First-principles data

Pca2_1 HfO2:(Al,Gd) with 3.12% Al and 3.12% Gd on the cation sublattice and 1.56% charge-compensating V_O on the O sublattice, no applied stress, Hf30AlGdO63 quasirandom supercell (one configuration), homogeneous reversal via polar-spacer layer interchange by DFT-PBEsol (remark: not checked against measurements; another path to the same state is lower) => polarization switching barrier 80.2 meV per formula unit
ZrO2:(Lu,Ta) in the polar Pca2₁ phase, on 6.25% and 6.25% of cation sites respectively, fully relaxed, one Zr28Lu2Ta2O64 SQS, lowest unconstrained polarization switching pathway found for 32 f.u. by DFT (r2SCAN) (remark: not checked against measurements; its saddle is one of uniform reversal) => polarization switching barrier 35.4 meV per formula unit